Simulation summary

Task: estimate the PBE result for B3 aluminium phosphide (+2.25% biaxial strain in the (001) plane).
Answer: static dielectric constant 10.5
Experimentally, unstrained AlP (cubic, F-43m) has a static permittivity of 9.6.